Computed values

We ran r2SCAN+SOC on a neutral C interstitial in Ba8Sr6Ir (R-3) (30-atom cell) and found that its N(E) within ~0.4 eV of E<sub>F</sub> is 1.140 states/eV per atom.
When Hf4Co7Ge6 (Im-3m) is calculated with HSE06, the N(E) within ~0.4 eV of E<sub>F</sub> is 0.414 states/eV per atom.
When MoNiP (No. 62) is calculated with PBEsol, the N(E) within ~0.4 eV of E<sub>F</sub> is 0.753 states/eV per atom, the shear modulus (VRH average) is 84.94 GPa, the polycrystalline Young's modulus (Hill) is 230.0 GPa, the Poisson's ratio (Hill) is 0.354, the longitudinal acoustic velocity (polycrystalline average) is 6.622 km/s and the speed of sound (shear waves, polycrystal) is 3.150 km/s.
When substitutional iridium on the ruthenium site (IrRu) (site 2 of 3) in La<sub>2</sub>Ru<sub>3</sub>CoGa<sub>4</sub> (No. 21) (1 in 9) is calculated with r2SCAN (remark: doubtful: the average over energy may be far from the value at the Fermi level itself, and can even change the other way), the N(E) within ~0.4 eV of E<sub>F</sub> is 0.586 states/eV per atom.
We ran r2SCAN on Ta<sub>5</sub>Re<sub>6</sub>Si (No. 65) and found that its N(E) within ~0.4 eV of E<sub>F</sub> is 0.404 states/eV per atom.
We ran TM on a neutral interstitial carbon atom (C<sub>i</sub>) in TaMo<sub>3</sub>Ge<sub>4</sub>Si<sub>4</sub> (No. 6) (24-atom cell) and found that its N(E) within ~0.4 eV of E<sub>F</sub> is 0.174 states/eV per atom.
When Mg<sub>2</sub>Ga (No. 159) is calculated with HSE06, the N(E) within ~0.4 eV of E<sub>F</sub> is 0.274 states/eV per atom.
We ran r2SCAN on Cl substituting for O (site 2 of 8) in MgNb3O8 (Cm) (6.25% Cl) and found that its N(E) within ~0.4 eV of E<sub>F</sub> is 0.404 states/eV per atom.
When substitutional selenium on the tellurium site (SeTe) (site 3 of 3) in Sc<sub>5</sub>SiTe<sub>5</sub> (No. 2) (1 in 15) is calculated with r2SCAN, the N(E) within ~0.4 eV of E<sub>F</sub> is 0.301 states/eV per atom.
When substitutional silver on the copper site (AgCu) in Sc<sub>4</sub>IrCu<sub>2</sub>Al (No. 166) (1 in 8) is calculated with HISS, the N(E) within ~0.4 eV of E<sub>F</sub> is 0.453 states/eV per atom.
When a neutral vacancy on the carbon sublattice (VC) in Ta<sub>3</sub>GaC<sub>2</sub> (No. 194) (48-atom cell) is calculated with HISS, the N(E) within ~0.4 eV of E<sub>F</sub> is 0.208 states/eV per atom.
When ZrTaNb2 (P4/mmm) is calculated with optB88-vdW, the N(E) within ~0.4 eV of E<sub>F</sub> is 1.518 states/eV per atom, the shear modulus (VRH average) is 28.17 GPa, the polycrystalline Young's modulus (Hill) is 79.44 GPa, the stiffness matrix element C11 is 205.1 GPa, the stiffness matrix element C12 is 125.0 GPa and the stiffness matrix element C13 is 118.7 GPa.
We ran r2SCAN on Ta2WCo9 (P4/mmm) and found that its N(E) within ~0.4 eV of E<sub>F</sub> is 0.760 states/eV per atom.
When a neutral vacancy on the palladium sublattice (VPd) in WPdNi<sub>6</sub> (No. 123) (32-atom cell) is calculated with r2SCAN, the N(E) within ~0.4 eV of E<sub>F</sub> is 0.967 states/eV per atom, the spin polarisation in the vicinity of the Fermi level is -25.19 %, the total spin magnetic moment of the cell is 3.444 Bohr magnetons and the largest local magnetic moment (spin contribution) is 0.577 Bohr magnetons.
We ran WC on substitutional platinum on the gold site (PtAu) (next to 3 Au) in La<sub>2</sub>Au<sub>3</sub>Cu (No. 25) (1 in 12) and found that its N(E) within ~0.4 eV of E<sub>F</sub> is 0.689 states/eV per atom.
When substitutional lutetium on the yttrium site (LuY) in AlB2-type yttrium diboride (1 in 8) is calculated with r2SCAN+rVV10, the N(E) within ~0.4 eV of E<sub>F</sub> is 0.282 states/eV per atom.